DFT results

With r2SCAN+U fit to orders, Monte Carlo, we obtain for manganese tellurite (MnTeO3) (Pnma) (transition: Néel) a T_N from exchange constants fitted to spin-configuration energies of 47 K. In the lab, it shows a Néel temperature of 61 K (orthorhombic high-pressure form, MnSeO3 type).
With GGA-PBE, we obtain for YbIr3B2 (P6/mmm) a mass density of 15.86 g/cm3, a ΔE vs. competing phases of -12 meV atom⁻¹, a cohesive energy (E_coh) of 6.62 eV per atom and a Fermi-level density of states of 0.68 per eV per atom.